DFT results

Compound & Space group & System & Theory & Result \\
\hline
Zn₃Ni₂Gd & No. 191 & (213̄1) slab & r2SCAN & surface energy per unit area 1.54 J/m^2 \\
Ti₂ZrN & No. 65 & (100) slab & r2SCAN & electron work function 4.17 eV \\
CuYBaTe₃ & No. 63 & - & r²SCAN+rVV10 & formation energy per atom -1.48 eV atom⁻¹ \\
InEuN & No. 129 & - & r2SCAN & net spin moment 2.23 Bohr magnetons per atom \\
CdCu₂SiTeS₃ & No. 8 & - & HSE06 & calculated energy gap 1.71 eV \\
Be₃Co₄Ge & No. 123 & - & r²SCAN+rVV10 & net spin moment 0.00 Bohr magnetons per atom \\
Hf₂BN & No. 63 & dilute O impurity & r2SCAN & ΔH_sol(O on N site) -4.54 eV; E_sol(O_N) at the solubility limit 1.08 eV; volume change per O atom substituting for N 0.6 Å³ \\
GaGeSe & No. 166 & (0001) slab & r²SCAN+rVV10 & surface energy per unit area 0.13 J/m^2 \\
Cd₃IrLa₃ & No. 227 & - & r2SCAN & bulk modulus 57 GPa \\
SbO₅P & No. 15 & - & r2SCAN & calculated energy gap 3.70 eV \\
ordered Bi₂Te₁.₅Se₁.₅ & No. 160 & interstitial O atom (Oᵢ) & r²SCAN+rVV10, against HSE06's band edges & acceptor level above the VBM 0.38 eV; depth of the defect's deepest level from the nearer band edge 0.26 eV \\
NiZnAl4 & I41/amd & - & r2SCAN & bulk modulus 102 GPa \\
ordered Ba₀.₂Sr₀.₈O & No. 87 & - & the study of doping limits (r²SCAN, against HSE06's band edges) & p-type Fermi level limit above E_v 0.09 eV; n-type pinning energy below the CBM -0.13 eV \\
CaAl2Si2-type BaCd2As2 & P-3m1 & temperature: 300, doping: 20 & r²SCAN's bands with HSE06's correction to the gap (with spin-orbit coupling) & calculated E_g with SOC (negative values indicate band overlap) 0.83 eV \\
SnRb₂Si₃O₉ & No. 176 & - & r²SCAN+rVV10 & formation energy per atom -2.74 eV atom⁻¹ \\
Al₄Co₂Fe & No. 139 & (213) slab & r2SCAN & surface energy per unit area 2.17 J/m^2 \\
Y4IrGa12 & Im-3m & - & r2SCAN & formation energy per atom -0.65 eV atom⁻¹ \\
InGe₂SbTe₅ & No. 156 & spin polarization neglected & r²SCAN+rVV10 & atomic volume 29.8 A^3/atom \\
PdNb₃ & No. 223 & (111) slab & r2SCAN & electron work function 3.82 eV \\
ZnCd₈Mg₇Te₈Se₈ & No. 1 & - & HSEsol & net spin moment 0.00 Bohr magnetons per atom \\
orthorhombic NbCaO₃ & - & interstitial Co atom (Coᵢ) & r2SCAN & binding energy for single-Co insertion -2.63 eV; volume change on inserting one Co atom 6.0 Å³; net spin moment change of the simulation cell after inserting one cobalt atom 0.02 Bohr magnetons \\
AlTi₆Si & No. 187 & neutral missing Ti atom (V_{Ti}), titanium chemical potential at its upper limit & r2SCAN & formation energy E_f 1.95 eV \\
Ga₂Cs₂As₂O & No. 12 & - & HSE06 & calculated lowest direct bandgap 1.80 eV; calculated energy gap including spin-orbit interaction 1.65 eV \\
CaLaMgTaO6 & Pc & (10-1) surface, against: GaAs & band alignment (HSE06, as a correction to r²SCAN+rVV10) & conduction-band discontinuity ΔE_C with respect to GaAs (HSE06 hybrid functional) 2.47 eV; HSE06 VBO for holes coming from GaAs 1.97 eV; HSE06 min(CBO, VBO) vs. GaAs 1.97 eV \\